Crystal; Symmetry; Method; Result
rhombohedral CoZrF6; R-3; r²SCAN+U; "Co RMS displacement per axis at 298 K 0.093 Å; Zr RMS displacement per axis at 298 K 0.089 Å; F RMS displacement per axis at 298 K 0.137 Å"
sillenite-type Bi₁₂GeO₂₀; -; r2SCAN meta-GGA; "Bi RMS displacement per axis at 298 K 0.095 Å; Ge RMS displacement per axis at 298 K 0.084 Å; O RMS displacement per axis at 298 K 0.109 Å"